First-principles data

amorphous germanium-silicon-sulfur (22 at.% Ge, 44 at.% Si and 34 at.% S) | r²SCAN+rVV10 (remark: a learned potential made the glass; its conductivities tend to be high) | Cahill minimum lattice thermal conductivity at 300 K 0.71 W m⁻¹ K⁻¹ | κ$_{min}$ (Cahill-Pohl, high-T limit) 0.77 W m⁻¹ K⁻¹ | v$_{L}$ 5.06 km s⁻¹ | shear-wave velocity V$_{S}$ 2.98 km s⁻¹
amorphous Ta$_{20.9}$Hf$_{5.1}$Ti$_{3.9}$O$_{70.1}$ | r²SCAN+rVV10 (remark: a learned potential made the glass) | Cahill minimum lattice thermal conductivity at 300 K 0.79 W m⁻¹ K⁻¹ | κ$_{min}$ (Cahill-Pohl, high-T limit) 0.85 W m⁻¹ K⁻¹ | v$_{L}$ 4.06 km s⁻¹ | shear-wave velocity V$_{S}$ 2.28 km s⁻¹
amorphous Zr$_{31.6}$Al$_{2}$O$_{66.3}$ | r²SCAN+rVV10 (remark: a learned potential made the glass) | Cahill minimum lattice thermal conductivity at 300 K 1.1 W m⁻¹ K⁻¹ | κ$_{min}$ (Cahill-Pohl, high-T limit) 1.3 W m⁻¹ K⁻¹ | v$_{L}$ 6.11 km s⁻¹ | shear-wave velocity V$_{S}$ 3.17 km s⁻¹
amorphous Sn$_{14.9}$In$_{9.2}$Ga$_{8}$Zn$_{6.1}$O$_{61.8}$ | r²SCAN+rVV10 (remark: a learned potential made the glass) | Cahill minimum lattice thermal conductivity at 300 K 0.95 W m⁻¹ K⁻¹ | κ$_{min}$ (Cahill-Pohl, high-T limit) 1.1 W m⁻¹ K⁻¹ | v$_{L}$ 5.13 km s⁻¹ | shear-wave velocity V$_{S}$ 2.63 km s⁻¹
amorphous Ga$_{11.3}$Si$_{9.9}$W$_{7}$Zn$_{7}$O$_{64.8}$ | r²SCAN+rVV10 (remark: a learned potential made the glass) | Cahill minimum lattice thermal conductivity at 300 K 0.78 W m⁻¹ K⁻¹ | κ$_{min}$ (Cahill-Pohl, high-T limit) 0.84 W m⁻¹ K⁻¹ | v$_{L}$ 4.17 km s⁻¹ | shear-wave velocity V$_{S}$ 2.26 km s⁻¹
amorphous Hf$_{23.8}$Mg$_{6.6}$Al$_{6.2}$O$_{63.4}$ | r²SCAN+rVV10 (remark: a learned potential made the glass) | Cahill minimum lattice thermal conductivity at 300 K 1.0 W m⁻¹ K⁻¹ | κ$_{min}$ (Cahill-Pohl, high-T limit) 1.1 W m⁻¹ K⁻¹ | v$_{L}$ 5.12 km s⁻¹ | shear-wave velocity V$_{S}$ 2.70 km s⁻¹
amorphous indium-arsenic-sulfur (7 at.% In, 23 at.% As and 70 at.% S) | r²SCAN+rVV10 (remark: a learned potential made the glass; its conductivities tend to be high) | Cahill minimum lattice thermal conductivity at 300 K 0.33 W m⁻¹ K⁻¹ | κ$_{min}$ (Cahill-Pohl, high-T limit) 0.34 W m⁻¹ K⁻¹ | v$_{L}$ 2.57 km s⁻¹ | shear-wave velocity V$_{S}$ 1.40 km s⁻¹
amorphous Si$_{23}$B$_{8}$Zn$_{5.5}$O$_{63.5}$ | r²SCAN+rVV10 (remark: a learned potential made the glass) | Cahill minimum lattice thermal conductivity at 300 K 0.96 W m⁻¹ K⁻¹ | κ$_{min}$ (Cahill-Pohl, high-T limit) 1.1 W m⁻¹ K⁻¹ | v$_{L}$ 5.18 km s⁻¹ | shear-wave velocity V$_{S}$ 2.99 km s⁻¹
amorphous B$_{0.059}$C$_{0.941}$:H (15 at.% H, 1.950 g/cm3) | r²SCAN+rVV10 (remark: a learned potential made the glass) | Cahill minimum lattice thermal conductivity at 300 K 1.8 W m⁻¹ K⁻¹ | κ$_{min}$ (Cahill-Pohl, high-T limit) 3.0 W m⁻¹ K⁻¹ | v$_{L}$ 10.8 km s⁻¹ | shear-wave velocity V$_{S}$ 6.23 km s⁻¹
amorphous germanium-antimony-tellurium (7 at.% Ge, 27 at.% Sb and 66 at.% Te) | r²SCAN+rVV10 (remark: a learned potential made the glass; its conductivities tend to be high) | Cahill minimum lattice thermal conductivity at 300 K 0.23 W m⁻¹ K⁻¹ | κ$_{min}$ (Cahill-Pohl, high-T limit) 0.23 W m⁻¹ K⁻¹ | v$_{L}$ 2.18 km s⁻¹ | shear-wave velocity V$_{S}$ 1.14 km s⁻¹
amorphous Ge44Sb20Se36 | r²SCAN+rVV10 (remark: a learned potential made the glass; its conductivities tend to be high) | Cahill minimum lattice thermal conductivity at 300 K 0.38 W m⁻¹ K⁻¹ | κ$_{min}$ (Cahill-Pohl, high-T limit) 0.38 W m⁻¹ K⁻¹ | v$_{L}$ 2.97 km s⁻¹ | shear-wave velocity V$_{S}$ 1.66 km s⁻¹
amorphous In32Zn30Zr23Hf15 oxide | r²SCAN+rVV10 (remark: a learned potential made the glass) | Cahill minimum lattice thermal conductivity at 300 K 0.94 W m⁻¹ K⁻¹ | κ$_{min}$ (Cahill-Pohl, high-T limit) 1.1 W m⁻¹ K⁻¹ | v$_{L}$ 5.14 km s⁻¹ | shear-wave velocity V$_{S}$ 2.55 km s⁻¹
amorphous Ge32Se43S25 | r²SCAN+rVV10 (remark: a learned potential made the glass; its conductivities tend to be high) | Cahill minimum lattice thermal conductivity at 300 K 0.28 W m⁻¹ K⁻¹ | κ$_{min}$ (Cahill-Pohl, high-T limit) 0.29 W m⁻¹ K⁻¹ | v$_{L}$ 2.36 km s⁻¹ | shear-wave velocity V$_{S}$ 1.32 km s⁻¹
amorphous Si$_{31.5}$Mg$_{2.7}$O$_{65.8}$ | r²SCAN+rVV10 (remark: a learned potential made the glass; the cells have voids) | Cahill minimum lattice thermal conductivity at 300 K 1.1 W m⁻¹ K⁻¹ | κ$_{min}$ (Cahill-Pohl, high-T limit) 1.2 W m⁻¹ K⁻¹ | v$_{L}$ 5.91 km s⁻¹ | shear-wave velocity V$_{S}$ 3.59 km s⁻¹
amorphous Si$_{38.8}$Mg$_{2.5}$O$_{15.8}$N$_{42.9}$ | r²SCAN+rVV10 (remark: a learned potential made the glass) | Cahill minimum lattice thermal conductivity at 300 K 1.5 W m⁻¹ K⁻¹ | κ$_{min}$ (Cahill-Pohl, high-T limit) 2.1 W m⁻¹ K⁻¹ | v$_{L}$ 9.04 km s⁻¹ | shear-wave velocity V$_{S}$ 5.23 km s⁻¹
amorphous In$_{19.4}$Ga$_{7.5}$Sn$_{7.1}$Zn$_{5.6}$O$_{60.3}$ | r²SCAN+rVV10 (remark: a learned potential made the glass) | Cahill minimum lattice thermal conductivity at 300 K 0.94 W m⁻¹ K⁻¹ | κ$_{min}$ (Cahill-Pohl, high-T limit) 1.1 W m⁻¹ K⁻¹ | v$_{L}$ 5.16 km s⁻¹ | shear-wave velocity V$_{S}$ 2.61 km s⁻¹
amorphous Bi$_{20.8}$La$_{10}$Hf$_{7.7}$O$_{61.5}$ | r²SCAN+rVV10 (remark: a learned potential made the glass) | Cahill minimum lattice thermal conductivity at 300 K 0.53 W m⁻¹ K⁻¹ | κ$_{min}$ (Cahill-Pohl, high-T limit) 0.55 W m⁻¹ K⁻¹ | v$_{L}$ 3.16 km s⁻¹ | shear-wave velocity V$_{S}$ 1.70 km s⁻¹
amorphous gallium-germanium-selenium (12 at.% Ga, 24 at.% Ge and 64 at.% Se) | r²SCAN+rVV10 (remark: a learned potential made the glass; its conductivities tend to be high) | Cahill minimum lattice thermal conductivity at 300 K 0.31 W m⁻¹ K⁻¹ | κ$_{min}$ (Cahill-Pohl, high-T limit) 0.31 W m⁻¹ K⁻¹ | v$_{L}$ 2.50 km s⁻¹ | shear-wave velocity V$_{S}$ 1.39 km s⁻¹
amorphous Sn$_{14.3}$Si$_{8.2}$Zr$_{6.8}$In$_{4.8}$O$_{65.9}$ | r²SCAN+rVV10 (remark: a learned potential made the glass) | Cahill minimum lattice thermal conductivity at 300 K 0.96 W m⁻¹ K⁻¹ | κ$_{min}$ (Cahill-Pohl, high-T limit) 1.1 W m⁻¹ K⁻¹ | v$_{L}$ 5.25 km s⁻¹ | shear-wave velocity V$_{S}$ 2.67 km s⁻¹
amorphous (Zr$_{0.61}$Si$_{0.39}$)O$_{2}$ | r²SCAN+rVV10 (remark: a learned potential made the glass) | Cahill minimum lattice thermal conductivity at 300 K 1.0 W m⁻¹ K⁻¹ | κ$_{min}$ (Cahill-Pohl, high-T limit) 1.2 W m⁻¹ K⁻¹ | v$_{L}$ 5.68 km s⁻¹ | shear-wave velocity V$_{S}$ 3.08 km s⁻¹
amorphous Al$_{22.6}$Si$_{19.3}$O$_{29.7}$N$_{28.5}$ | r²SCAN+rVV10 (remark: a learned potential made the glass) | Cahill minimum lattice thermal conductivity at 300 K 1.4 W m⁻¹ K⁻¹ | κ$_{min}$ (Cahill-Pohl, high-T limit) 2.0 W m⁻¹ K⁻¹ | v$_{L}$ 8.35 km s⁻¹ | shear-wave velocity V$_{S}$ 4.81 km s⁻¹
amorphous Al68Mg22Si10 oxide | r²SCAN+rVV10 (remark: a learned potential made the glass) | Cahill minimum lattice thermal conductivity at 300 K 1.4 W m⁻¹ K⁻¹ | κ$_{min}$ (Cahill-Pohl, high-T limit) 1.8 W m⁻¹ K⁻¹ | v$_{L}$ 7.50 km s⁻¹ | shear-wave velocity V$_{S}$ 4.20 km s⁻¹
amorphous Si73N27 at 2.443 g/cm³ | r²SCAN+rVV10 (remark: a learned potential made the glass) | Cahill minimum lattice thermal conductivity at 300 K 1.2 W m⁻¹ K⁻¹ | κ$_{min}$ (Cahill-Pohl, high-T limit) 1.5 W m⁻¹ K⁻¹ | v$_{L}$ 8.17 km s⁻¹ | shear-wave velocity V$_{S}$ 4.81 km s⁻¹
amorphous La$_{22.2}$Ti$_{13}$Si$_{1.9}$O$_{63}$ | r²SCAN+rVV10 (remark: a learned potential made the glass) | Cahill minimum lattice thermal conductivity at 300 K 0.83 W m⁻¹ K⁻¹ | κ$_{min}$ (Cahill-Pohl, high-T limit) 0.92 W m⁻¹ K⁻¹ | v$_{L}$ 4.91 km s⁻¹ | shear-wave velocity V$_{S}$ 2.44 km s⁻¹